{"compound": "NaSr2(O2)3", "space_group": "P42/mnm", "method": "r²SCAN", "remark": "the magnetic order is undecided", "magnetic moment [Bohr magnetons per atom]": 0.11}
{"compound": "Rh₃ScGe₂", "space_group": "P3̄m1", "method": "r²SCAN", "magnetic moment [Bohr magnetons per atom]": 0.00}
{"compound": "Zr4Si4As2SeS", "space_group": "P4/nmm", "method": "r²SCAN", "magnetic moment [Bohr magnetons per atom]": 0.00}
{"compound": "Sc3ON2", "space_group": "C2/m", "method": "r²SCAN", "magnetic moment [Bohr magnetons per atom]": 0.00}
{"compound": "cubic caesium cadmium bromide", "method": "r2SCAN+rVV10", "magnetic moment [Bohr magnetons per atom]": 0.00}
{"compound": "GaSc₂ZnCuO₆", "space_group": "P2₁/m", "method": "r²SCAN", "magnetic moment [Bohr magnetons per atom]": 0.00}
{"compound": "Sr7Cu24CdO32", "space_group": "Cmmm", "method": "r2SCAN+U", "magnetic moment [Bohr magnetons per atom]": 0.00}
{"compound": "Ni₂₁B₆Sb₂", "space_group": "Fm3̄m", "method": "r²SCAN", "magnetic moment [Bohr magnetons per atom]": 0.05}
{"compound": "Zn₃SrS₄", "space_group": "I4̄2m", "method": "r2SCAN+rVV10", "magnetic moment [Bohr magnetons per atom]": 0.00}
{"compound": "Ga₃ScN₄", "space_group": "Cmcm", "method": "HSE", "magnetic moment [Bohr magnetons per atom]": 0.00}
{"compound": "Cd2GeSiP4", "space_group": "I-4", "method": "r2SCANh", "magnetic moment [Bohr magnetons per atom]": 0.00}
{"compound": "Tc₃N", "space_group": "P6₃22", "method": "r²SCAN", "magnetic moment [Bohr magnetons per atom]": 0.00}
{"compound": "W₃Pd₂MgBa₆O₁₈", "space_group": "I4/mmm", "method": "r²SCAN", "magnetic moment [Bohr magnetons per atom]": 0.00}
{"compound": "alpha-niobyl phosphate", "method": "rev-vdW-DF2", "magnetic moment [Bohr magnetons per atom]": 0.00}
{"compound": "ZnCdCa₂As₂S", "space_group": "R3m", "method": "r2SCAN+rVV10", "magnetic moment [Bohr magnetons per atom]": 0.00}
{"compound": "barium hexatitanate", "space_group": "P1̄", "method": "r²SCAN", "magnetic moment [Bohr magnetons per atom]": 0.00}
{"compound": "MgLi₄O₃", "space_group": "P2/c", "method": "HSE", "magnetic moment [Bohr magnetons per atom]": 0.00}
{"compound": "Si₄B₄O₇N₄H₂", "space_group": "C2", "method": "r²SCAN", "magnetic moment [Bohr magnetons per atom]": 0.00}
{"compound": "CuAl3O6", "space_group": "Cm", "method": "r²SCAN", "magnetic moment [Bohr magnetons per atom]": 0.00}
{"compound": "Sr2BeSi", "space_group": "R3m", "method": "r²SCAN", "magnetic moment [Bohr magnetons per atom]": 0.02}
{"compound": "Ti₆Ga₅O₁₆", "space_group": "R3̄m", "method": "r²SCAN", "remark": "the magnetic order is undecided", "magnetic moment [Bohr magnetons per atom]": 0.00}
{"compound": "GaYLa₂", "space_group": "P4/mmm", "method": "r²SCAN", "magnetic moment [Bohr magnetons per atom]": 0.00}
{"compound": "NaCa3CoO6", "space_group": "R-3c", "method": "r²SCAN", "magnetic moment [Bohr magnetons per atom]": 0.18}
{"compound": "ZnH(OH)", "space_group": "P213", "method": "r²SCAN", "magnetic moment [Bohr magnetons per atom]": 0.00}